Within r2SCAN, Y₂BiInTa₂O₁₂ (P2/c) is found to have an energy relative to competing phases of 22 meV per atom.
Within r2SCAN, HfRuRh2In2 (P4mm) is found to have an energy relative to competing phases of 34 meV per atom and a Fermi-level density of states of 0.44 per eV per atom.
HgTh6Te5 (P4/mmm) was studied in r2SCAN+rVV10, where its energy relative to competing phases equals 76 meV per atom, its cohesive energy E_c equals 5.32 eV/atom and its Fermi-level density of states equals 1.01 per eV per atom.
Within r2SCAN, ZrTi₂W₂AlC₄ (P6₃/mmc) is found to have an energy relative to competing phases of 67 meV per atom.
ScZrTiOs₃ (P3m1) was studied in r2SCAN (remark: with spin-orbit coupling), where its energy relative to competing phases equals 42 meV per atom.
Within r2SCAN, Ti5SnN2 (Cmmm) is found to have an energy relative to competing phases of 47 meV per atom and a Fermi-level density of states of 0.58 per eV per atom.
Hf₆PtSb₂ (P6̄2m) was studied in r2SCAN, where its energy relative to competing phases equals -46 meV per atom and its Fermi-level density of states equals 0.49 per eV per atom.